[r2SCAN] CaMnTiN₃ (C2/m): site magnetic moment (max.) = 2.90 μB, saturation magnetisation μ_0M_s = 0.00 T, ferromagnetic stabilization energy relative to the lowest competing magnetic order = -204 meV per magnetic atom
[r2SCAN] Ti₂MoFe₆ (P3̄m1): site magnetic moment (max.) = 2.76 μB, saturation magnetisation μ_0M_s = 1.04 T, magnitude of the spin polarisation P at the Fermi energy = 6 %, ferromagnetic stabilization energy relative to the lowest competing magnetic order = 12 meV per magnetic atom
[r2SCAN] Li₃FeN₂ (lithium iron nitride) (Ibam): site magnetic moment (max.) = 2.97 μB, saturation magnetisation μ_0M_s = 0.00 T, ferromagnetic stabilization energy relative to the lowest competing magnetic order = -747 meV per magnetic atom
[r2SCAN+U] NiMn₂TeO₆ (R3): site magnetic moment (max.) = 4.17 μB, saturation magnetisation μ_0M_s = 0.21 T, ferromagnetic stabilization energy relative to the lowest competing magnetic order = -28.7 meV per magnetic atom
[r2SCAN] Ca₆BiO₈ (Fm3̄m) (remark: the magnetic order is undecided): site magnetic moment (max.) = 0.05 μB, saturation magnetisation μ_0M_s = 0.02 T, magnitude of the spin polarisation P at the Fermi energy = 32 %, ferromagnetic stabilization energy relative to the lowest competing magnetic order = 1 meV per magnetic atom
[r2SCAN] Mn₄GeSe₂ (P3̄m1): site magnetic moment (max.) = 4.20 μB, saturation magnetisation μ_0M_s = 0.00 T, ferromagnetic stabilization energy relative to the lowest competing magnetic order = -303 meV per magnetic atom
[r2SCAN] GeMoO₄ (P2₁/c) (remark: the magnetic order is undecided): site magnetic moment (max.) = 0.26 μB, saturation magnetisation μ_0M_s = 0.00 T, magnitude of the spin polarisation P at the Fermi energy = 0.00 %, ferromagnetic stabilization energy relative to the lowest competing magnetic order = -3 meV per magnetic atom
[r2SCAN] HgMnF₄ (I4₁md): site magnetic moment (max.) = 4.20 μB, saturation magnetisation μ_0M_s = 0.00 T, ferromagnetic stabilization energy relative to the lowest competing magnetic order = -20 meV per magnetic atom
[r2SCAN] Mo₂MnRu₃Al₂ (Pn3̄m): site magnetic moment (max.) = 3.19 μB, saturation magnetisation μ_0M_s = 0.00 T, magnitude of the spin polarisation P at the Fermi energy = 0.00 %, ferromagnetic stabilization energy relative to the lowest competing magnetic order = -46 meV per magnetic atom
[r2SCAN] SrCr3Ga5 (P3m1): site magnetic moment (max.) = 3.49 μB, saturation magnetisation μ_0M_s = 0.01 T, magnitude of the spin polarisation P at the Fermi energy = 10 %, ferromagnetic stabilization energy relative to the lowest competing magnetic order = -217 meV per magnetic atom
[r2SCAN] Mn2CoAl2Ge (P4/mmm): site magnetic moment (max.) = 3.33 μB, saturation magnetisation μ_0M_s = 0.00 T, magnitude of the spin polarisation P at the Fermi energy = 0.00 %, ferromagnetic stabilization energy relative to the lowest competing magnetic order = -30.2 meV per magnetic atom
[r2SCAN] Cs₅LuNi₄O₁₀ (I4̄): site magnetic moment (max.) = 1.69 μB, saturation magnetisation μ_0M_s = 0.00 T, ferromagnetic stabilization energy relative to the lowest competing magnetic order = -216.9 meV per magnetic atom